First-principles data

* AgGaSeS in Cc: r2SCAN+rVV10 crystal density 5.27 g/cm^3, energy relative to competing phases 3 meV atom⁻¹, cohesive energy (E_coh) 3.56 eV atom⁻¹
* K2Zn3GeP4 in C222: r2SCAN+rVV10 crystal density 3.63 g/cm^3, cohesive energy (E_coh) 2.91 eV atom⁻¹